Simulation summary

We ran DFT-r2SCAN on delafossite CuScO2 (R-3m) and found that its % change in a per 1% change in cell volume is 0.44 and its percentage change in lattice constant c for a volume change of 1% is 0.13. When Er$_2$Rh$_3$Si (erbium rhodium silicide) (R$\bar{3}$m, #166) is calculated with DFT-r2SCAN, the % change in a per 1% change in cell volume is 0.37 and the percentage change in lattice constant c for a volume change of 1% is 0.27. We ran DFT-r2SCAN on SrZn$_2$P$_2$ (strontium zinc phosphide) (P$\bar{3}$m1, #164) and found that its % change in a per 1% change in cell volume is 0.33 and its percentage change in lattice constant c for a volume change of 1% is 0.35. We ran DFT-r2SCAN on NaScAs2O7 (C2) and found that its % change in a per 1% change in cell volume is 0.35, its percentage b-axis strain at 1% volumetric strain is 0.41 and its percentage change in lattice constant c for a volume change of 1% is 0.26. We ran DFT-r2SCAN on CaCu$_2$O$_3$ (calcium copper oxide) (Cmmm, #65) and found that its % change in a per 1% change in cell volume is 0.18, its percentage b-axis strain at 1% volumetric strain is 0.13 and its percentage change in lattice constant c for a volume change of 1% is 0.69. We ran DFT-r2SCAN on the Hf-Fe-Al compound HfFe$_4$Al$_8$ (I4/mmm, #139) and found that its % change in a per 1% change in cell volume is 0.34 and its percentage change in lattice constant c for a volume change of 1% is 0.32. We ran r2SCAN+U on LaMnSbO6 (P312) and found that its % change in a per 1% change in cell volume is 0.24 and its percentage change in lattice constant c for a volume change of 1% is 0.52. When NdCrGe$_3$ (neodymium chromium germanide) (P6$_3$/mmc, #194) is calculated with DFT-r2SCAN, the % change in a per 1% change in cell volume is 0.26 and the percentage change in lattice constant c for a volume change of 1% is 0.48. When BiVO$_4$ (bismuth vanadium oxide) (Pbcn, #60) is calculated with DFT-r2SCAN, the % change in a per 1% change in cell volume is 0.18, the percentage b-axis strain at 1% volumetric strain is 0.36 and the percentage change in lattice constant c for a volume change of 1% is 0.46. When YSi$_2$ (yttrium silicide) (C2/m, #12) is calculated with DFT-r2SCAN, the % change in a per 1% change in cell volume is 0.31, the percentage b-axis strain at 1% volumetric strain is 0.21 and the percentage change in lattice constant c for a volume change of 1% is 0.43. When BiO$_2$ (bismuth oxide) (C2/c, #15) is calculated with DFT-r2SCAN, the % change in a per 1% change in cell volume is 0.22, the percentage b-axis strain at 1% volumetric strain is 0.12 and the percentage change in lattice constant c for a volume change of 1% is 0.45. When alpha-Zr(SO$_4$)$_2$ is calculated with DFT-r2SCAN, the % change in a per 1% change in cell volume is 0.32, the percentage b-axis strain at 1% volumetric strain is 0.28 and the percentage change in lattice constant c for a volume change of 1% is 0.40. We ran DFT-r2SCAN on CaAg$_2$O$_4$ (calcium silver oxide) (I4$_1$/a, #88) and found that its % change in a per 1% change in cell volume is 0.41 and its percentage change in lattice constant c for a volume change of 1% is 0.17. We ran r2SCAN+rVV10 on Ga$_2$Te$_5$ (gallium telluride) (I4/m, #87) and found that its % change in a per 1% change in cell volume is 0.40 and its percentage change in lattice constant c for a volume change of 1% is 0.20. When orthorhombic LiMgN is calculated with DFT-r2SCAN, the % change in a per 1% change in cell volume is 0.34, the percentage b-axis strain at 1% volumetric strain is 0.31 and the percentage change in lattice constant c for a volume change of 1% is 0.35. When K$_2$PdF$_6$ (potassium palladium fluoride) (P$\bar{3}$m1, #164) is calculated with DFT-r2SCAN, the % change in a per 1% change in cell volume is 0.26 and the percentage change in lattice constant c for a volume change of 1% is 0.47.